DFT results

1. Ga impurity occupying the Si site with 2 Ge and 2 Si neighbours on the film side of the interface between Si<sub>0.5</sub>Ge<sub>0.5</sub> and amorphous Ti<sub>0.50</sub>(Si,Ge)0.50 (site 1, sample 11): PET-MAD (a learned potential, unrelaxed) E<sub>seg</sub> relative to the bulk -0.076 eV
2. Sb for Ge in the film (site 2, with 2 Ni and 3 Ge as neighbours) at a contact of amorphous Ni0.50Ge0.50 on Ge, sample 3: PET-MAD (a learned potential, unrelaxed) E<sub>seg</sub> relative to the bulk -0.731 eV
3. B-for-Si substitution at plane 5, site 1 (4-fold coordinated by Si) in a-Ti<sub>0.50</sub>Si<sub>0.50</sub>-on-Si contact sample 13: r2SCAN (VASP, relaxed, k points: 4) E<sub>seg</sub> relative to the bulk -0.38 eV, electron injection barrier shift 0.945 eV, dopant-induced volume change -9.59 Å³
4. In-for-Si substitution at plane 3, site 2 (4-fold coordinated by Si) in a-Ti<sub>0.50</sub>Si<sub>0.50</sub>-on-Si contact sample 26: r2SCAN (VASP, relaxed) E<sub>seg</sub> relative to the bulk -1.32 eV, electron injection barrier shift 0.295 eV, dopant-induced volume change 8.36 Å³
5. in-film Se-on-Si substitution with 4 Ti and 1 Si neighbours at the a-Ti<sub>0.50</sub>Si<sub>0.50</sub>-on-Si contact (site 12, wide sample 5): PET-MAD (a learned potential, unrelaxed) E<sub>seg</sub> relative to the bulk -1.69 eV
6. amorphous Ti<sub>0.50</sub>(Si,Ge)0.50 contact to Si<sub>0.5</sub>Ge<sub>0.5</sub> with Si replaced by Sb at film site 6 (sample 12, neighbouring atoms 4 Ti, 1 Ge and 1 Si): r2SCAN (VASP, relaxed) E<sub>seg</sub> relative to the bulk -0.797 eV, electron injection barrier shift 0.0188 eV, dopant-induced volume change 10.5 Å³
7. substitutional As on Si site 1 (1 Ge and 3 Si neighbours) in plane 5 of the a-Ti<sub>0.50</sub>(Si,Ge)0.50/Si<sub>0.5</sub>Ge<sub>0.5</sub> contact (wide sample 2): r2SCAN (VASP, relaxed) E<sub>seg</sub> relative to the bulk -0.52 eV, electron injection barrier shift -0.434 eV, dopant-induced volume change 2.65 Å³
8. substitutional Se on Ge site 1 (4 Ti, 2 Ge and 1 Si neighbors) in the amorphous Ti<sub>0.50</sub>(Si,Ge)0.50 contact film on Si<sub>0.5</sub>Ge<sub>0.5</sub> (sample 22): HSE06+SOC E<sub>seg</sub> relative to the bulk -2.59 eV, electron injection barrier shift 0.0717 eV
9. As-doped a-Ti<sub>0.50</sub>Si<sub>0.50</sub>/Si contact sample 7 (dopant on Si site 3, layer 1, coordination: 4 Ti + 2 Si): HSE06+SOC E<sub>seg</sub> relative to the bulk -1.29 eV, electron injection barrier shift -0.0376 eV
10. a-Ti<sub>0.50</sub>Si<sub>0.50</sub>/Si (wide contact sample 9, dopant: S_Si, plane 4, site 1, NN: 4 Si): r2SCAN (VASP, relaxed) E<sub>seg</sub> relative to the bulk -0.404 eV, electron injection barrier shift -0.449 eV, dopant-induced volume change -0.956 Å³
11. sample 1 of Si<sub>0.5</sub>Ge<sub>0.5</sub> contacted by amorphous Ti<sub>0.62</sub>(Si,Ge)0.38 with the Si atom at site 1 of plane 4 (adjacent to 2 Ge and 2 Si) replaced by P: HSE06+SOC E<sub>seg</sub> relative to the bulk -0.671 eV, electron injection barrier shift -0.812 eV
12. Sn impurity occupying Si site 3 in the amorphous Ti<sub>0.50</sub>Si<sub>0.50</sub> contact film on Si (sample 14, neighbouring atoms: 7 Ti and 3 Si): PET-MAD (a learned potential, unrelaxed) E<sub>seg</sub> relative to the bulk 0.797 eV
13. P-for-Si substitution at plane 4, site 2 (4-fold coordinated by Si) in a-Co<sub>0.50</sub>Si<sub>0.50</sub>-on-Si contact sample 1: r2SCAN (our DFT code, unrelaxed) E<sub>seg</sub> relative to the bulk -0.576 eV, electron injection barrier shift -0.626 eV
14. substitutional B on Ge site 1 (1 Ti, 3 Ge and 1 Si neighbors) in the amorphous Ti<sub>0.50</sub>(Si,Ge)0.50 contact film on Si<sub>0.5</sub>Ge<sub>0.5</sub> (sample 1): PET-MAD (a learned potential, unrelaxed) E<sub>seg</sub> relative to the bulk -0.0986 eV
15. Sb-doped a-Ti<sub>0.50</sub>Si<sub>0.50</sub>/Si contact sample 14 (dopant on Si site 3, layer 2, coordination: 2 Ti + 4 Si): r2SCAN (VASP, relaxed, spin orbit: False) E<sub>seg</sub> relative to the bulk -0.986 eV, electron injection barrier shift -0.0392 eV, dopant-induced volume change 11.3 Å³
16. S_Si at film site 2 (coordinated by 5 Ti and 2 Si) of the a-Ti<sub>0.50</sub>(Si,Ge)0.50/Si<sub>0.5</sub>Ge<sub>0.5</sub> contact (sample 4): r2SCAN (VASP, relaxed) E<sub>seg</sub> relative to the bulk -2.34 eV, electron injection barrier shift 0.117 eV, dopant-induced volume change 6.68 Å³